Computed values

MnCo5 (P-62m) was studied in DFT (r2SCAN) (remark: has imaginary modes), where its most imaginary phonon frequency equals -131 cm-1 and its highest phonon frequency equals 314 cm-1.